At the r2SCAN Berry phase and orbital centroids level, the C_B(-1,0) C_B(-1,1) C_B(0,0) C_B(0,1) C_N(-1,-1) C_N(-1,0) C_N(0,-1) C_N(0,0) defect complex in hBN shows a dipole moment change on excitation of 5.44 D.